First-principles data

Fe13Si3 in Pm-3m, neutral Fe-site vacancy (site 2 of 4), 32-atom cell, Fe-rich by MACE-MPA-0 (machine-learned potential) → energy of formation 2.2 eV
CdSnAs2 in P-4m2, neutral Sn-site vacancy, 32-atom cell, from the pure elements by BEEF-vdW (remark: doubtful) → energy of formation 2.7 eV
SrZnOTe in P6_3mc, neutral Zn antisite on the Sr site, 32-atom cell, from the pure elements by r2SCAN → energy of formation 4.4 eV
HfZrCTe in P-3m1, neutral Te antisite on the Hf site, 32-atom cell, from the pure elements by LAK (remark: doubtful: it includes the strain energy of another functional's geometry) → energy of formation 6.3 eV
Ta2WN3 in P-6m2, neutral N vacancy (next to 3 Ta and 3 W), 24-atom cell, from the pure elements by HSE06 (remark: doubtful: it includes the strain energy of another functional's geometry) → energy of formation 1.7 eV
Zr3Nb4N7 in Cm, neutral Nb-site vacancy (site 1 of 4), 42-atom cell, from the pure elements by PET-OMat-S (machine-learned potential) → energy of formation 0.6 eV
Li2MnTeO6 in C2, neutral O-site vacancy (site 2 of 3), 30-atom cell, from the pure elements by HSE06 (remark: doubtful: the cell isn't fully relaxed) → energy of formation 2.5 eV
HfCo2NiSi5 in P3m1, neutral Si-site vacancy (site 4 of 5), 36-atom cell, from the pure elements by PBEsol → energy of formation 2.8 eV
SrZn2InGa in I4mm, neutral Zn vacancy, 25-atom cell, from the pure elements by PET-OMAD-S (machine-learned potential) → energy of formation 0.7 eV
W3MoC2 in P2/m, neutral H interstitial, 36-atom cell, from the pure elements by PBEsol → energy of formation 0.3 eV
YMn2B2 in I4/mmm, neutral Y-on-Mn antisite, 25-atom cell, from the pure elements by PBEsol → energy of formation 3.3 eV
Ba3Ti2MnO9 in P-3m1, neutral Mn-on-Ti antisite, 45-atom cell, from the pure elements by vdW-DF-C09 (remark: doubtful: it includes the strain energy of another functional's geometry) → energy of formation 5.1 eV
AuCu3 in Pmmm, neutral Au antisite on the Cu site (next to 4 Au and 8 Cu), 32-atom cell, Au-rich by HSE06 (remark: doubtful: it includes the strain energy of another functional's geometry) → energy of formation 0.2 eV
LuCrO4 in I4_1/amd, neutral Cr-site vacancy, 36-atom cell, from the pure elements by HSE06 (remark: doubtful: it includes the strain energy of another functional's geometry) → energy of formation 12.5 eV
Ag12InSn3 in P4/mmm, neutral Sn-site vacancy (site 1 of 2), 32-atom cell, from the pure elements by HSE06 (remark: doubtful: it includes the strain energy of another functional's geometry) → energy of formation 0.5 eV
Ga5AlSb6 in Pmm2, neutral O interstitial, 24-atom cell, from the pure elements by PBEsol → energy of formation -2.1 eV